Calculated properties

RPBE ΔSCF on r²SCAN+rVV10 geometries run on (2×2)-O/Ru(0001) (0.25 ML, hcp hollow), N atom (bonded to 2 C and Mo; N-C 1.45 to 1.46 Å, N-Mo 2.00 Å) of intact adsorbed Mo(NMe2)4, at a coverage of 0.99/nm² (remark: not checked against measurements; partly dissociated, with a bond stretched by over 18%) finished: core-level N 1s binding-energy shift (relative to N bonded to 2 C and Mo in gaseous Mo(NMe2)4, after adding the adsorbate-free surface's work function) = -0.16 eV
transition-state theory on optB88-vdW//r²SCAN+rVV10 run on clean (110) surface of molybdenum, MoCl5 adsorbed on a full inhibitor layer of trimethylamine (bound by NMe3 → C3H8N* + ½ H2; 3.3 per nm²), less one molecule per cell,, 1.54 nm² surface unit cell (remark: not checked against measurements; with estimated vibrations) finished: Arrhenius activation energy E_a,des for desorption of the intact molecule, T = 400 °C = 5.22 eV, 250 °C rate constant for desorption as the intact molecule, as log10(k/s⁻¹) = -32.2, 400 °C rate constant for desorption as the intact molecule, as log10(k/s⁻¹) = -21.0, 550 °C rate constant for desorption as the intact molecule, as log10(k/s⁻¹) = -13.9